Calculated properties

reaction Me-amd* → CH3NC(CH3)NCH2* + H* on Ru(10-15) precovered with 23.6 B per nm², 1.35 nm² cell, Me-amd: N,N'-dimethylacetamidinate by harmonic transition-state theory on r2SCAN+rVV10//rev-vdW-DF2 (remark: the same calculation in rev-vdW-DF2 missed its lab check on clean surfaces' barriers; the surface itself rearranges; the barrier may be far too high, as the path may not begin at the reactant's lowest pose; the search may have missed a lower arrangement of the layer; the barrier may be too low, as DFT didn't follow the whole path) => lg(k<sub>rev</sub>/s⁻¹) at 300 °C, site-normalised, unit coverages -4.7
the reaction Cu(hfac)(cod)* + O* → Cu(cyclo[CH2CH2CHCHCH2CHCHCH])(hfac)* + OH* on Cu(111), cod: 1,5-cyclooctadiene, hfac: hexafluoroacetylacetonate by harmonic transition-state theory on rev-vdW-DF2 (remark: this method missed its lab check on barriers) => lg(k<sub>rev</sub>/s⁻¹) at 300 °C, site-normalised, unit coverages 6.8
SiHCl<sub>3</sub>* → SiCl<sub>3</sub>* + H* on a RuSi(110) slab (CsCl type, Ru/Si-terminated) with a preadsorbed Si coverage of 14.4 nm⁻², 0.97 nm² cell by harmonic transition-state theory on rev-vdW-DF2 (remark: this method missed its lab check on clean surfaces' barriers; the surface itself rearranges) => lg(k<sub>rev</sub>/s⁻¹) at 300 °C, site-normalised, unit coverages 1.6
SiH<sub>4</sub>* → SiH<sub>3</sub>* + H* on Mo(321) precovered with 7.2 Cl/nm², 1.11 nm² cell by harmonic transition-state theory on rev-vdW-DF2 (remark: this method missed its lab check on clean surfaces' barriers) => lg(k<sub>rev</sub>/s⁻¹) at 300 °C, site-normalised, unit coverages -0.1, log10(reaction probability per collision from the gas) at 300 °C, site blocking by the layer ignored 0.0
SiBr<sub>2</sub>Cl<sub>2</sub>* dissociation into SiBr<sub>2</sub>Cl* + Cl* on ScSi(010) (Sc/Si termination, c < a < b setting) by harmonic transition-state theory on optB88-vdW//rev-vdW-DF2 (remark: the same calculation in rev-vdW-DF2 missed its lab check on barriers; it probably has a faster way to split; only an estimate, as no saddle converged; a reactant or product has no intact minimum) => lg(k<sub>rev</sub>/s⁻¹) at 300 °C, site-normalised, unit coverages -23.2
SiH<sub>3</sub>CH<sub>3</sub>* → SiH<sub>2</sub>CH<sub>3</sub>* + H* step on a CoSi(100) slab with Co/Si termination and 1.3 iPr-amd per nm² already adsorbed, 1.56 nm² cell, iPr-amd: N,N'-diisopropylacetamidinate by harmonic transition-state theory on RPBE//rev-vdW-DF2 => lg(k<sub>rev</sub>/s⁻¹) at 300 °C, site-normalised, unit coverages 8.1, log10(reaction probability per collision from the gas) at 300 °C, site blocking by the layer ignored -5.2
H transfer from adsorbed SiH<sub>3</sub>N(C(CH<sub>3</sub>)(NCH(CH<sub>3</sub>)<sub>2</sub>))(CH(CH<sub>3</sub>)<sub>2</sub>) to the Co/Si-terminated CoSi<sub>2</sub>(110) surface (forming SiH<sub>2</sub>N(C(CH<sub>3</sub>)(NCH(CH<sub>3</sub>)<sub>2</sub>))(CH(CH<sub>3</sub>)<sub>2</sub>)* and H*) by harmonic transition-state theory on rev-vdW-DF2 (remark: this method missed its lab check on barriers; it probably has a faster way to split) => lg(k<sub>rev</sub>/s⁻¹) at 300 °C, site-normalised, unit coverages -2.2, log10 of the reactive sticking coefficient at 300 °C -4.0
the reaction SiH3Cl* → SiH2Cl* + H* on Ni/Si-terminated NiSi(111) precovered with 1.9 Me-amd per nm², 1.54 nm² cell, Me-amd: N,N'-dimethylacetamidinate by harmonic transition-state theory on r2SCAN+rVV10//rev-vdW-DF2 (remark: the same calculation in rev-vdW-DF2 missed its lab check on clean surfaces' barriers; the layer rearranges into a higher form than its reference, and a lower one may exist; the search may have missed a lower arrangement of the layer; the barrier may be too low, as DFT didn't follow the whole path; getting through the layer probably has a higher barrier) => lg(k<sub>rev</sub>/s⁻¹) at 300 °C, site-normalised, unit coverages 2.1, log10(reaction probability per collision from the gas) at 300 °C, site blocking by the layer ignored -0.3
SiH<sub>3</sub>Cl* → SiH<sub>2</sub>Cl* + H* on Si-terminated C54-TiSi<sub>2</sub>(111) with 5.9 I/nm² preadsorbed, 1.36 nm² cell by harmonic transition-state theory on optB88-vdW//rev-vdW-DF2 (remark: the same calculation in rev-vdW-DF2 missed its lab check on clean surfaces' barriers; the surface itself rearranges; the layer has a lower arrangement that the search missed; the saddle has no imaginary mode on a rigid slab; the layer rearranges into a higher form than its reference, and a lower one may exist) => lg(k<sub>rev</sub>/s⁻¹) at 300 °C, site-normalised, unit coverages 7.7
reaction Si2H6* → 2 SiH3* on Ni-terminated δ-Ni2Si(100) (axes b < a < c) precovered with 5.7 Cl per nm², 1.05 nm² cell by harmonic transition-state theory on rev-vdW-DF2 (remark: this method missed its lab check on clean surfaces' barriers; a lower path, on which other bonds change too, may exist) => lg(k<sub>rev</sub>/s⁻¹) at 300 °C, site-normalised, unit coverages -6.2, log10(reaction probability per collision from the gas) at 300 °C, site blocking by the layer ignored -0.5
the reaction H2* → 2 H* on Rh(111) precovered with 2.5 (MeCp) per nm², 1.57 nm² cell by harmonic transition-state theory on optB88-vdW//rev-vdW-DF2 (remark: the same calculation in rev-vdW-DF2 missed its lab check on clean surfaces' barriers; no saddle, as the path falls straight to the products) => lg(k<sub>rev</sub>/s⁻¹) at 300 °C, site-normalised, unit coverages 7.1
reaction AlH2(acac)* → AlH(acac)* + H* on Al-terminated Ni2Al3(10-11), acac: acetylacetonate by harmonic transition-state theory on optB88-vdW//rev-vdW-DF2 (remark: the same calculation in rev-vdW-DF2 missed its lab check on barriers) => lg(k<sub>rev</sub>/s⁻¹) at 300 °C, site-normalised, unit coverages 9.1, log10 of the reactive sticking coefficient at 300 °C 0.0
the reaction TiCp2* → Ti(cyclo[CCHCHCHCH])(Cp)* + H* on Si-terminated TiSi(210) (axes b < c < a) by harmonic transition-state theory on r2SCAN+rVV10//rev-vdW-DF2 (remark: the same calculation in rev-vdW-DF2 missed its lab check on barriers; an adsorbate's ring lies on the surface, and has nearly left its metal) => lg(k<sub>rev</sub>/s⁻¹) at 300 °C, site-normalised, unit coverages 6.4
decomposition of adsorbed Mo(C<sub>6</sub>H<sub>6</sub>)<sub>2</sub>(NH<sub>3</sub>) to adsorbed Mo(C<sub>6</sub>H<sub>6</sub>)<sub>2</sub> and NH<sub>3</sub> over the Mo/N-terminated (001) surface of β-Mo<sub>2</sub>N by harmonic transition-state theory on RPBE//rev-vdW-DF2 (remark: an adsorbed state has a lower form, perhaps behind a barrier; the program warned about an electronic state; a lower minimum than the products' lies just after the saddle; no saddle, as the path falls straight to the products) => lg(k<sub>rev</sub>/s⁻¹) at 300 °C, site-normalised, unit coverages 13.1
bond scission step CH<sub>2</sub>C(O)CHCCH* → CH<sub>2</sub>CCHCCH* + O* on the Al/Ir-terminated (110) facet of IrAl decorated with Al adatoms at 11.7 nm⁻², 1.02 nm² cell by harmonic transition-state theory on r2SCAN+rVV10//rev-vdW-DF2 (remark: the same calculation in rev-vdW-DF2 missed its lab check on clean surfaces' barriers; the surface itself rearranges; an adsorbed state may be short-lived) => lg(k<sub>rev</sub>/s⁻¹) at 300 °C, site-normalised, unit coverages -5.5
surface reaction CH<sub>3</sub>C(C)O* ⟶ CH<sub>3</sub>CC* + O* over Si-terminated MnP-type RhSi (011) (b < a < c) bearing 15.2 Si per nm² of precoverage, 1.58 nm² cell by harmonic transition-state theory on RPBE//rev-vdW-DF2 (remark: the barrier may be too high, as the path starts above the reactants' lowest state; the surface itself rearranges) => lg(k<sub>rev</sub>/s⁻¹) at 300 °C, site-normalised, unit coverages -4.4